Simulation summary

At the r²SCAN+D3(BJ) level, Pd5SnTeSe in #65 shows a density of 9.419 g/cm³, a mean distance to the nearest neighbour of 2.597 Å, a lattice constant a of 5.653 Å, a lattice constant b of 18.96 Å, a lattice constant c of 5.640 Å and a mean distance from Te to its 4 nearest neighbours of 2.638 Å.

At the GGA-PBEsol level, Ca3EuP2Br2 in #6 shows a density of 3.884 g/cm³, a mean distance to the nearest neighbour of 2.892 Å, a lattice constant a of 7.253 Å, a lattice constant b of 4.186 Å, a lattice constant c of 7.365 Å and a β of the conventional cell of 109.2 °.